compound  space group  system  observed  theory  result
orthorhombic PuTe₃  Cmcm  -  -  r2SCAN+rVV10  incompressibility 45 GPa
triclinic InAg₃F₈  P1  -  -  r2SCAN shifted to the HSE06 gap  long-wavelength refractive index 2.64; high-frequency dielectric constant 6.95; index of refraction n for 589 nm light 0.88; Δn(λ → ∞) 1.530; birefringence value (Δn) at λ = 589 nm 0.969; direct absorption edge (α = 1 μm⁻¹) 0.90 eV
orthorhombic Ga₅Zn₃Ba₂  Ibam  -  -  r2SCAN meta-GGA  theoretical Eg 0.00 eV
orthorhombic CuYCaSeS₂  Cmcm  -  -  r2SCAN meta-GGA  band gap pressure coefficient 6.2 meV/GPa; theoretical change in band gap per unit volumetric strain -0.33 eV; theoretical direct band gap deformation potential ∂Eg,dir/∂ln V -0.73 eV; bulk modulus (K) 53.4 GPa
hexagonal Sn₂PdMg₆  P6̄2m  -  -  r2SCAN meta-GGA  formation energy per atom -0.31 eV atom⁻¹
Ba3Zn8  Immm  -  -  r2SCAN meta-GGA  volume per atom 25.3 Å³/atom
tetragonal SnSbTe₂  P4/mmm  -  -  r2SCAN+rVV10  theoretical Eg (with SOC) 0.00 eV
rhombohedral Ti₃FeCu₂S₈  R3̄m  -  -  r2SCAN meta-GGA  electric field gradient Vzz at Ti 1.55 ×10²¹ V/m²; asymmetry parameter of the electric field gradient at Ti 0.00; absolute value of the nuclear quadrupole coupling constant of titanium 9.23 MHz; highest-frequency Ti NQR line 1.98 MHz
pure-silica chabazite (SiO₂)  -  -  SiO2 (phase not stated): band gap 9.0 eV (indirect)  HSE06 hybrid DFT  theoretical Eg 7.55 eV
CaCuSb  P63/mmc  121Sb Mössbauer spectrum  -  r2SCAN meta-GGA  Sb isomer shift δ (vs. InSb) 2.14 mm/s; quadrupolar coupling constant at the Sb nucleus 2.18 mm/s; electric field gradient Vzz at Sb -4.97 ×10²¹ V/m²; asymmetry parameter of the electric field gradient at Sb 0.00
tetragonal Au₃SrSi  P4/nmm  -  -  r2SCAN meta-GGA  average Sr Bader charge 1.49 e; average Au Bader charge -0.75 e; average Si Bader charge 0.75 e
tetragonal La₃SbN  P4/mbm  -  -  r2SCAN+rVV10  imaginary part of the interband dielectric function at 0.5 eV 63; imaginary part of the interband dielectric function at 0.75 eV 40; imaginary part of the interband dielectric function at 1 eV 23; imaginary part of the interband dielectric function at 1.25 eV 12; imaginary part of the interband dielectric function at 1.5 eV 11; imaginary part of the interband dielectric function at 2 eV 4.4
La4AgZn2Al  R-3m  -  -  r2SCAN meta-GGA  11 component of the elastic stiffness tensor in Voigt notation 90.2 GPa; 12 component of the elastic stiffness tensor in Voigt notation 33.9 GPa; 13 component of the elastic stiffness tensor in Voigt notation 27.0 GPa; 33 component of the elastic stiffness tensor in Voigt notation 97.3 GPa; 44 component of the elastic stiffness tensor in Voigt notation 20.7 GPa; 14 component of the elastic stiffness tensor in Voigt notation -9.5 GPa
Ba2Mg6ZnGa  R-3m  -  -  r2SCAN meta-GGA  orbital-resolved DOS at EF for Ba 5d (eV⁻¹ per Ba atom) 0.63; orbital-resolved DOS at EF for Zn 3d (eV⁻¹ per Zn atom) 0.004; orbital-resolved DOS at EF for Ga 4s (eV⁻¹ per Ga atom) 0.024; orbital-resolved DOS at EF for Ga 4p (eV⁻¹ per Ga atom) 0.34
M-type lutetium tantalate  -  -  -  r2SCAN meta-GGA  O 2p electron count per atom (filled states) 4.9; occupied O 2p band centre relative to the VBM -2.31 eV
Fr2TlAlCl6  Fm-3m  -  -  r2SCAN+rVV10 shifted to the HSE06 gap  direct absorption edge (α = 10 μm⁻¹) 5.14 eV; direct absorption coefficient at 589 nm 0.00 per μm; ideal solar cell efficiency for a 0.5 μm thick absorber with direct absorption only 0.0 %